crystal; functional; remark; refractive index (633 nm)
amorphous Zn0.7Sn0.21Hf0.09O1.3; r²SCAN with HSE06's shift; a learned potential made the glass; 2.051
amorphous silicon-boron-carbon-nitrogen (41 at.% Si, 8 at.% B, 29 at.% C and 22 at.% N, density 2.530 g/cm³); r²SCAN with HSE06's shift; "a learned potential made the glass; this method failed a lab check: refractive index"; 2.534
amorphous zinc indium tin oxide (In/(Zn+In+Sn) = 0.38, Sn/(Zn+In+Sn) = 0.12); r²SCAN with HSE06's shift; a learned potential made the glass; 2.119
a-Al0.69La0.2Mg0.11Ox; r²SCAN with HSE06's shift; a learned potential made the glass; 1.770
amorphous indium gallium oxide (In0.72Ga0.28O1.5); r²SCAN with HSE06's shift; a learned potential made the glass; 2.076
amorphous In0.43Sn0.31Mg0.26O1.52; r²SCAN with HSE06's shift; a learned potential made the glass; 2.025
amorphous tin indium zinc oxide (In/(Sn+In+Zn) = 0.21, Zn/(Sn+In+Zn) = 0.11); r²SCAN with HSE06's shift; a learned potential made the glass; 2.106
amorphous In64Sn24Ga12 oxide; r²SCAN with HSE06's shift; a learned potential made the glass; 2.101
amorphous tin zinc indium oxide (Zn/(Sn+Zn+In) = 0.25, In/(Sn+Zn+In) = 0.18); r²SCAN with HSE06's shift; a learned potential made the glass; 2.075
amorphous zinc tin oxide (Sn/(Zn+Sn) = 0.33); r²SCAN with HSE06's shift; a learned potential made the glass; 2.073
amorphous SiBNH (atomic ratio Si:B:N:H = 31:23:19:27, density 2.124 g/cm³); r²SCAN with HSE06's shift; "a learned potential made the glass; this method failed a lab check: refractive index"; 2.817
amorphous SiH (atomic ratio Si:H = 72:28, density 1.887 g/cm³); r²SCAN with HSE06's shift; "a learned potential made the glass; this method failed a lab check: refractive index"; 3.414
amorphous Ga60Ge20Sn20 oxide; r²SCAN with HSE06's shift; a learned potential made the glass; 1.916
amorphous In0.67Sn0.17Zr0.1Zn0.06O1.61; r²SCAN with HSE06's shift; a learned potential made the glass; 2.110
amorphous Ga0.37Sn0.33Zn0.3O1.51; r²SCAN with HSE06's shift; a learned potential made the glass; 2.009
amorphous Sn0.55Zn0.25Si0.2O1.75; r²SCAN with HSE06's shift; a learned potential made the glass; 1.935